Calculated properties

formula & space group & system & method & result \\
\hline
MgBi & - & slab model of the (11-20) surface, roughly 9 Å in thickness, outermost Mg sites occupied by Cd & DFT-PBEsol & average nearest-neighbour interatomic distance 3.023 Å; vertical distance between the top and bottom atoms 6.908 Å; nearest-neighbor distance between a substituted site and the rest of the film 2.975 Å \\
B1 MgS(001) slab & - & 7.8-Å-thick slab & DFT-PBEsol & average nearest-neighbour interatomic distance 2.542 Å; film thickness (nucleus to nucleus) 5.309 Å; shortest nearest-neighbor distance 2.491 Å \\
cubic SrF$_2$(110) slab & Fm-3m, no. 225 & 4.1-Å-thick slab & DFT-PBEsol & average nearest-neighbour interatomic distance 2.353 Å; film thickness (nucleus to nucleus) 2.068 Å; shortest nearest-neighbor distance 2.353 Å \\
orthorhombic MgCd$_2$S$_3$(010) slab & Imm2, no. 44 & 6.1-Å-thick slab & DFT-r2SCAN & average nearest-neighbour interatomic distance 2.456 Å; film thickness (nucleus to nucleus) 4.209 Å; shortest nearest-neighbor distance 2.454 Å \\